Simulation summary

DFT-r2SCAN run on Pb-doped β-Ga2O3 (C2/m, 8.33% of Ga sites substituted, 3.2×10²¹ cm⁻³), periodic array of neutral dopants, site beside 6 O, at the undoped r2SCAN lattice, site symmetry m (remark: not checked against measurements) finished: average linear lattice strain if the cell were allowed to relax = 1.520 %, strain along the a lattice vector with the cell unconstrained = 1.298 %, lattice strain along b if the cell were freed = 2.153 %, relaxed-cell strain normal to the ab plane = 1.110 %, ratio of linear lattice strain to dopant concentration, ε/N = 4.79 Å^3, calculated shift in band-gap energy when only the dopants' lattice strain is included = -0.363 eV